First-principles data

| crystal | system | method | remark | result |
|---|---|---|---|---|
| amorphous HfO2 with 6.7 OH per nm² | reaction [C8H17S]* + Hf(NMe2)4 → NMe2* + [C8H17S]Hf(NMe2)3 (Hf(NMe2)4 = tetrakis(dimethylamido)hafnium) at a full inhibitor layer of 1-octanethiol (bound by OctSH + OH* → C8H17S* + H2O; 4.2 per nm²), less one molecule per cell,, 1.19 nm² cell, gas at 10 Pa | transition-state theory on ωB97M-V//r²SCAN+rVV10 | not checked against measurements; from a constrained structure, not a true saddle; one patch of a glass that a learned potential made; the products lie above the transition state; with estimated vibrations | Arrhenius activation energy referenced to the adsorbed state at 250 °C 0.40 eV; common logarithm of the forward reaction rate coefficient (per second, from the adsorbed state) at 250 °C 3.7; log10 of the back-reaction rate constant in s⁻¹ at 250 °C 12.6; log10 of the reaction probability per impingement at T = 250 °C -8.7 |
| pristine TiN(100) | reaction [C6H5N]H* + Si2Cl6 → [C6H5N]Si(SiCl3)Cl2* + HCl at a full inhibitor layer of aniline (bound by aniline → C6H6N* + ½ H2; 4.5 per nm²), less one molecule per cell,, slab cell with a surface area of 1.78 nm² | rev-vdW-DF2//r²SCAN+rVV10 | not checked against measurements; from a constrained structure, not a true saddle | ΔETS (vs. separated reactants) 1.09 eV; ΔE‡ (from the adsorbed state) 1.58 eV |